Calculated properties

IrPdZnSn (space group I-4m2, no. 119), (100) slab, 8.3 Å slab | PBEsol (remark: doubtful) | DOS near E_F (about ±0.2 eV) 0.494 states/eV per atom
Cs2NiP2S6 (space group P21/c), neutral P vacancy, 44-atom cell | HSE06 | average outward relaxation of the first-neighbor shell around the defect -0.651 Å | maximum host-atom displacement 2.159 Å
AuInBi (space group P3m1, no. 156), (11-20) slab, 9.4 Å slab | MACE-MPA-0 (machine-learned potential) | surface energy per unit area 0.41 J/m2
CaTe3O8 (space group C2/c) | MGGAC | calculated width of the largest electronic gap close to E_F 3.510 eV | calculated occupied-unoccupied gap 3.510 eV
Ca2Cu3AlGe4 (space group P-4m2, no. 115), neutral O interstitial, 30 atoms per supercell | PBEsol | DOS near E_F (about ±0.4 eV) 0.293 states/eV per atom
MgZr5Zn4 (space group P4/mmm), (101) surface, 13.0 Å film | AM05 | DOS near E_F (about ±0.2 eV) 0.826 states/eV per atom
Ca2NbN3 (space group C2/c, no. 15) | SevenNet-0 (machine-learned potential) | heat of formation -1.17 eV/atom
Mo3RuCo2Si3 (space group P3m1), (11-20) surface, 5.9 Å film | r2SCAN | average distance from each atom to its closest neighbor 2.326 Å | geometric slab thickness excluding atomic radii 4.022 Å | shortest interatomic contact 2.233 Å